Computed values

When a single Cu adatom on Cu(100) with a quarter monolayer of O is calculated with r2SCAN+rVV10 (remark: the added element's arrangement is assumed), the nearest Cu neighbor distance in the transition-state geometry of the most favorable hop is 2.30 Å, the adatom height at the transition state of the easiest hop, relative to the clean surface's outermost atom is 1.02 Å, the Bader charge at the saddle point of the lowest-barrier hop is 0.17 e and the magnitude of the adatom's Hirshfeld spin moment at the transition state of the lowest-barrier hop is 0.00 Bohr magnetons.